DFT results

## monoclinic Hf2N2O [P21/m], (010) surface, d_slab = 3.4 Å
BEEF-vdW results
valence band maximum below the vacuum level: 5.14 eV

## trigonal BaFeS2O8 [P-3], neutral Cu_i center, 36-atom simulation cell
HSE results
remark: doubtful
calculated maximum bandgap in the neighbourhood of the Fermi energy: 2.492 eV

## hexagonal Ta2BP [P63/mmc]
r2SCAN-L results
DOS within ~0.4 eV of EF: 0.221 states/eV per atom

## rhombohedral InNbO3 [R-3], 2D form, 1-layer slab
r2SCAN+rVV10 results
formation energy: -2.27 eV/atom

## orthorhombic Pd2NiTe2 [Ibam]
PET-OMat-S (machine-learned potential) results
formation energy: -0.32 eV/atom

## tetragonal Sc3Ni2Ga [P4/mmm], Co_Ni center, on 1 of 8 sublattice sites
r²SCAN results
DOS within ~0.4 eV of EF: 0.622 states/eV per atom

## tetragonal RbKLi2Se2 [P4mm], Bi_Se center (site 2 of 2), on 1 of 8 sublattice sites
HSE12 results
remark: doubtful: the run may have ended in a false, metastable or unconverged electronic or spin state
calculated maximum bandgap in the neighbourhood of the Fermi energy: 1.759 eV
calculated energy gap between occupied and unoccupied states: 0.000 eV

## cubic Ti6Ga2Se [Fm-3m]
HSE results
formation energy: -0.38 eV/atom